At the GGA-PBEsol level, Y3AuCu2 [P4/mmm] shows a bulk modulus B_0 of 83 GPa.
At the WC level, Ca5Se4Te [I4/m] shows a bulk modulus B_0 of 50 GPa.